formula; space group; case; functional; remark; result
bare Cu(111); -; "reaction ethanedithiol → HS* + C2H4* + HS* (in which further bonds part too; ethanedithiol = 1,2-ethanedithiol), 0.88 nm² cell, gas at 10 Pa"; transition-state theory on rev-vdW-DF2//r2SCAN+rVV10; "this method missed its lab check on sticking probabilities; with estimated vibrations"; log10[k(250 °C)/s⁻¹] for the adsorbed precursor state reacting 8.2
one H trapped in an O vacancy in amorphous Ga₂O₃; -; site average; HISS + transition-state theory with r2SCAN prefactors; "a learned potential made the glass; not checked against measurements"; "common logarithm of the jump frequency in s⁻¹ for the lowest-barrier H migration step among metal cations, charge state +1, at 100 °C -10.0; common logarithm of the jump frequency in s⁻¹ for the lowest-barrier H migration step among metal cations, charge state +1, at 250 °C -3.3; common logarithm of the jump frequency in s⁻¹ for the lowest-barrier H migration step among metal cations, charge state +1, at 400 °C 0.5"
amorphous In-Ga-O with In:Ga = 3:1; -; "O atom (bonded to 3 In; to 4 In without the defect; 2.40 Å from the defect) at an O vacancy (charge +2; the missing O was bonded to 3 In and 1 Ga; nearest metals In at 2.4 Å, In at 2.4 Å, In at 2.7 Å, Ga at 3.0 Å and Ga at 3.5 Å)"; LAK on r2SCAN geometries; "such values missed their lab check; a learned potential made the glass; includes a lasting rearrangement of the glass"; ¹⁷O NMR quadrupolar coupling parameter C_Q 5.06 MHz
InAs (F-43m) with C on 1.56% of the As sites (2.8×10²⁰ cm⁻³); -; periodic array of neutral dopants, at the undoped r2SCAN+rVV10 lattice, no spin-orbit coupling; LAK on r2SCAN geometries; not checked against measurements; "doping-induced valence band edge shift (aligned at the host cores) 0.019 eV; fraction of spectral weight preserved at the valence band edge 99 %; projection of the VBM state onto C 1.2 %; ΔEC on doping (host-core aligned) -0.035 eV; unfolded spectral weight of the conduction band minimum 98 %; fraction of the conduction band edge state on carbon 1.2 %"
solid Al(C8H20N3)Cl2 (C8H20N3 has SMILES CN(C)CC[N-]CCN(C)C); -; hypothetical molecular solid isotypic with the gallium analogue, ordered approximant of a disordered crystal, P21/c, Z(primitive) = 4; r2SCAN-D4//rev-vdW-DF2; the same calculation in rev-vdW-DF2 missed its lab check on differences between like compounds; "energy of sublimation in the static-lattice approximation 94.0 kJ/mol; estimated sublimation enthalpy ΔH_sub at 298 K (static ΔE_sub − 2RT) 89.0 kJ/mol; D4 dispersion contribution to the static sublimation energy 56.1 kJ/mol"
gas-phase reaction Nb(CH3O)5 → Nb(CH3O)3(HCHO) + CH3OH; -; -; transition-state theory on CCSD(T)//PBE0-D3(BJ) with Lindemann falloff; the same calculation in ωB97M-V missed its lab check on main-group rates; log10 of the rate constant in s⁻¹ at 300 °C in 100 Pa of N₂ -3.8
short-circuited RuAl(001)/wz-Al₀.₆₇Sc₀.₃₃N(0001)/RuAl(001) heterostructure with each electrode terminated by its Ru plane; -; monodomain layer 8 cation planes thick, lower-fraction cation ordered into zigzag chains, abrupt junctions, RuAl (CsCl prototype) strained to be commensurate with the layer; TASK on r2SCAN+rVV10 geometries; "the same calculation in r2SCAN+rVV10 missed its lab check; the electrode is strained by up to 5.5%; includes any change in the interface's bonding"; change in the interfacial barrier EC − EF on ferroelectric switching (P away from minus toward the electrode) 0.67 eV
CH₃CH₂CH₂CH* → CH₃CH₂CH₂C* + H* on the Si-terminated NbSi₂(101̄2) surface; -; -; rev-vdW-DF2; this method missed its lab check; activation barrier relative to the adsorbed reactant 0.49 eV
Ni; Fm3̄m, #225; C at an interstitial site, FM state, most stable position, C 6-fold coordinated to Ni; RPBE; -; "C vibrational energy ħω (lowest of three modes, frozen host lattice) 76 meV; C LVM energy (middle of 3 modes, fixed host) 76 meV; ħω_max of the three C modes (fixed host) 76 meV"
OH-terminated amorphous HfO₂ (6.7 OH nm⁻²); -; "surface O atom (bonded to Hf, and to Si of the adsorbate; accepting an H bond from O; 0.1 Å above the adsorbate-free surface's top heavy atom) beside reacted Si(nPr)Cl3 (split into C3H7Cl2Si (on O) and Cl (on Hf)), 0.84 nm⁻² coverage"; r2SCAN+rVV10; "one small patch, and a learned potential made the glass; other products may be lower"; "length of the O–Hf bond 2.14 Å; interatomic distance of the O-Si bond (substrate to adsorbate) 1.61 Å; H···acceptor distance of the hydrogen bond accepted from O 1.50 Å"
low-density amorphous InGaZnO₄ (4.75 g/cm³); -; "O atom (bonded to 3 In; 3.60 Å from the defect) at interstitial H (charge -1; as a hydroxyl; nearest metals Zn at 2.4 Å, In at 2.5 Å, Zn at 2.5 Å, Zn at 2.9 Å and Ga at 3.1 Å)"; HSE06 on r2SCAN geometries; "such values missed their lab check; a learned potential made the glass; metals trap two of the electrons, and in HSE06 such forms are almost never as stable as charge +1"; ¹⁷O NMR quadrupolar coupling parameter C_Q 6.23 MHz
ZrO2; Pca21; Cd on Zr's site, in the growth that favours it most, with chemical potentials relative to the elements of -1.42 eV for Cd and -8.99 eV for Zr; r2SCAN with HSE06 band edges; not checked against measurements; "formation energy in the 0 charge state with the Fermi level at the valence band maximum 3.48 eV; formation energy in the -1 charge state with the Fermi level at the valence band maximum 4.51 eV; formation energy in the -2 charge state with the Fermi level at the valence band maximum 5.62 eV; formation energy ΔEf with the Fermi level at the center of the bandgap 0.12 eV"